DFT results

| crystal | symmetry | case | theory | remark | result |
|---|---|---|---|---|---|
| ZnInGaO₄ | No. 160 | cobalt substituting for gallium (Co_Ga) | DFT-HSE06 | - | nearest-neighbour Co–O distance, charge state +1 1.81 Å; off-center displacement of Co (charge state +1) 0.04 Å; nearest-neighbour Co–O distance, charge state 0 1.86 Å; off-center displacement of Co (charge state 0) 0.04 Å; nearest-neighbour Co–O distance, charge state -1 2.01 Å; off-center displacement of Co (charge state -1) 0.10 Å |
| cuprite (Cu₂O) | - | cobalt interstitial (Coᵢ) | DD-RSH-CAM | this charge state isn't settled | nearest-neighbour Co–O distance, charge state +3 1.91 Å; nearest-neighbour Co–O distance, charge state +1 1.87 Å |
| sinoite (Si₂ON₂) | - | cobalt substituting for silicon (Co_Si) | DFT-r2SCAN | - | nearest-neighbour Co–O distance, charge state -2 1.86 Å; off-center displacement of Co (charge state -2) 0.13 Å |